DFT results

HfTa<sub>2</sub>N [P4/nmm, tetragonal], at 2 GPa | r²SCAN (remark: without LO-TO splitting) | ω<sub>max</sub>(Γ) 562 cm-1
CuSn<sub>5</sub> [Cmmm, orthorhombic] | PBEsol (remark: without LO-TO splitting) | ω<sub>max</sub>(Γ) 169 cm-1